[r²SCAN+rVV10] VTa in Cmmm: ΔE_f = 0.06 eV per atom
[DFT-r2SCAN] Ru2Mg2U in I4/mmm: ΔE_f = -0.21 eV per atom
[HSE06+D3] MgLiBN2 in P4/nmm: ΔE_f = -0.84 eV per atom
[DFT-PBE] CuNiSb2 in P-3m1: ΔE_f = -0.14 eV per atom
[r²SCAN+rVV10] ZnPtBa in P63/mmc: ΔE_f = -0.70 eV per atom
[DFT-r2SCAN] Cs2ZnO2 in P21/c: ΔE_f = -1.39 eV per atom
[DFT-r2SCAN] RuY2Ge in Fm-3m: ΔE_f = -0.51 eV per atom
[DFT-r2SCAN] V3B5As in P-3m1: ΔE_f = -0.69 eV per atom